At the r²SCAN+SOC level, the point defect Ge_Pb in Y3PbC (Pm-3m, #221) (1 in 8) shows a ΔE_sub of 0.30 eV.
At the DFT-LDA level, the point defect Zr_Ti in orthorhombic perovskite calcium titanium oxide (1 in 8) (remark: doubtful: it includes the strain energy of another functional's geometry) shows a ΔE_sub of -0.13 eV.
At the optB86b-vdW level, Ag substituting for Cu (site 3 of 3) in NiCu2Zn3 (P-3m1) (1 in 12) (remark: doubtful: it includes the strain energy of another functional's geometry) shows a ΔE_sub of 0.34 eV.
According to DFT-LDA, Ag substituting for Si in beta-Si3N4 (P63/m) (1 in 18) (remark: doubtful: it includes the strain energy of another functional's geometry) has a ΔE_sub of 10.22 eV.
According to MACE-MPA-0+D3(BJ) (machine-learned potential), the point defect Zn_Ga (site 4 of 5) in InGa5As3Sb3 (P1, #1) (1 in 20) has a ΔE_sub of 0.15 eV.
At the r2SCAN meta-GGA level, the point defect P_O (site 1 of 2) in BaRh4O8 (R-3m, #166) (1 in 16) shows a ΔE_sub of 1.91 eV.
According to r²SCAN+D3(BJ)-ATM, the point defect Bi_Ta in M'-yttrium tantalate (1 in 4) has a ΔE_sub of 8.16 eV.
At the PET-MAD-S 1.6 (machine-learned potential) level, the point defect Se_S (next to 1 Ag and 3 Ni) in Ni6AgS8 (R-3, #148) (1 in 16) shows a ΔE_sub of 0.32 eV.
At the vdW-DF3-opt1 level, the point defect Sb_Te (site 2 of 3) in SnSiTe3 (P-1, #2) (1 in 18) (remark: doubtful: it includes the strain energy of another functional's geometry) shows a ΔE_sub of 0.94 eV.
At the HSE06 hybrid DFT level, the point defect Ir_Cu in Cu2ZnGeTe4 (I-42m, #121) (1 in 8) (remark: doubtful: it includes the strain energy of another functional's geometry) shows a ΔE_sub of 2.15 eV.
According to HSE06 hybrid DFT, Rh substituting for Co (next to 4 Co and 8 Fe) in Fe4Co3Pd (I4/mmm) (1 in 12) (remark: doubtful: it includes the strain energy of another functional's geometry) has a ΔE_sub of -0.78 eV.
According to r²SCAN+D3(BJ), the point defect Cd_In (site 1 of 2) in CaIn6Sn (P4/mmm, #123) (1 in 24) has a ΔE_sub of 0.17 eV.
According to r2SCAN meta-GGA, the point defect Al_Co in Mg2RuCoSb2 (C2/c, #15) (1 in 4) has a ΔE_sub of 0.09 eV.
According to HSE06 hybrid DFT, the point defect Be_In in thortveitite-type indium germanate (1 in 6) (remark: doubtful: it includes the strain energy of another functional's geometry) has a ΔE_sub of 1.98 eV.
According to SevenNet-l3i5 (machine-learned potential), the point defect Se_O (2-fold site) in Ba3CaGe2O8 (P-3m1, #164) (1 in 16) has a ΔE_sub of 2.85 eV.
According to r2SCAN meta-GGA, In substituting for Ge (site 1 of 3) in GeSiCSn (Cm) (1 in 6) has a ΔE_sub of 1.33 eV.
According to r²SCAN+SOC, the point defect Hg_Au in Au2Cu13 (P-1, #2) (1 in 4) (remark: doubtful: it includes the strain energy of another functional's geometry) has a ΔE_sub of 0.57 eV.
At the rMS-RPBEl level, the point defect Bi_Si (next to 1 Ge, 4 Si and 5 W) in W3GeSi5 (Fmm2, #42) (1 in 15) (remark: doubtful: it includes the strain energy of another functional's geometry) shows a ΔE_sub of 4.14 eV.
According to r2SCAN meta-GGA, the point defect Pt_Ag in wurtz-stannite AgCd2GaS4 (1 in 4) has a ΔE_sub of 1.71 eV.
At the PET-OMAD-S (machine-learned potential) level, the point defect S_As in chalcopyrite zinc tin arsenide (1 in 16) shows a ΔE_sub of -0.43 eV.
According to HSE06 hybrid DFT, Sb substituting for Pd (9-fold site) in Pd3S (Cmcm) (1 in 24) has a ΔE_sub of 0.80 eV.
According to r2SCAN meta-GGA, V substituting for Nb in Nb2In (I4/mmm) (1 in 18) has a ΔE_sub of 0.28 eV.
At the r²SCAN+D3(BJ)-ATM+SOC level, the point defect Zr_Nb in HfTaNb (P3m1, #156) (1 in 9) (remark: doubtful: it includes the strain energy of another functional's geometry) shows a ΔE_sub of 0.24 eV.
According to r2SCAN meta-GGA, Ni substituting for Fe (3-fold site) in Fe5B2Si (I4/mcm) (1 in 20) has a ΔE_sub of 0.18 eV.